## indium adatom on free-standing single-layer phosphorene
rev-vdW-DF2 results
most stable charge with Fermi level in mid gap: 1 e

## (0001) face of beta-Si₃N₄ carrying 6.0 silicon-hydrogen bonds and 6.0 NH groups per square nanometre, butanethiol adsorbed, surface cell area 1.50 nm², p = 10 Pa
transition-state theory on ωB97M-V//r2SCAN+rVV10 results
remark: not checked against measurements
log10 of the equilibrium fractional coverage by the intact molecule, ignoring reactions (250 °C): -7.3

## bare (1̄11) surface of monoclinic ZrO₂, Si atom (in SiH3; bonded to 3 H, and to O of the surface) of reacted trisilylamine (split into SiH3 (on O) and H6NSi2 (on Zr)), surface coverage 0.75 nm⁻²
r2SCAN on r2SCAN+rVV10 geometries results
remark: other products may be lower
Bader charge of Si (ground state): 2.77 e
Bader charge of Si (with the core hole, counting its charge): 2.13 e
adsorbate's gain of Bader electrons with the core hole (which overstates the charge transfer): 0.30

## alpha-quartz SiO2 (P3221), Sb on Si's site, net spin 0 μB at charge +1 and 1 μB at charge 0
HSE06 + one-dimensional multiphonon theory results
remark: one vibration describes it poorly; depends on where the coupling is taken; such values missed their lab check badly, and real capture can be far faster
direct multiphonon capture cross-section at 300 K (hole capture at charge 0): 1.1e-19 cm²
direct multiphonon capture cross-section at 150 K (hole capture at charge 0): 3.9e-20 cm²
direct multiphonon capture cross-section at 450 K (hole capture at charge 0): 3.5e-19 cm²
direct multiphonon capture coefficient at 300 K (hole capture at charge 0): 6.3e-13 cm³/s
activation energy of the capture cross-section near 300 K (hole capture at charge 0): 0.06 eV

## tricarbonyl(1,3-cyclohexadiene)ruthenium adsorbed on amorphous HfO2 with 6.7 OH per nm², undissociated, 0.84 molecules/nm²
RPBE-D3//r2SCAN+rVV10 results
remark: not checked against measurements; one small patch, and a learned potential made the glass
adsorption energy (negative if bound): -1.06 eV

## the reaction RuO2* → RuO* + O* on Ru(0001) precovered with 3.9 CO per nm², 1.02 nm² cell
rev-vdW-DF2 results
remark: this method puts whole depositions too far uphill
reaction energy (each species adsorbed separately): -0.56 eV

## monoclinic (P21/c) Hf0.5Zr0.5O2 with Y on 6.25% of the cation sites, Gd on 6.25% of the cation sites and compensating vacancies on 3.12% of the O sites, stress-free, one quasi-random Hf14Zr14Y2Gd2O62 cell
DFT (LDA) results
remark: not checked against measurements
mean optical permittivity: 4.99

## CHCCHCHC(ads) on Ir(111)
r2SCAN+rVV10//rev-vdW-DF2 results
remark: the same calculation in rev-vdW-DF2 missed its lab check
formation energy (against CH4(g) and H2(g)): 5.15 eV